DFT results

Compound, Space group, Theory, Remark, Formation energy [eV per atom]
Fr4Zn2Cd2SbAs3, Imm2, DFT-PBEsol, -, -0.29
AgCuIn2S4, I-42m, vdW-DF3-opt2, doubtful: it includes the strain energy of another functional's geometry, -0.53